{"formula": "NiCu5Co4", "sg": "P2/m, monoclinic", "case": "-0.8% uniaxial strain along [100]", "xc": "PET-OMat-S (machine-learned potential)", "energy relative to the unstrained cell [meV/atom]": 0.404, "uniaxial stress, positive in tension [GPa]": -1.408}
{"formula": "ordered CaSn0.5Ge0.5O3", "sg": "I4/m, tetragonal", "xc": "LDA", "volume [Å³ per atom]": 11.1}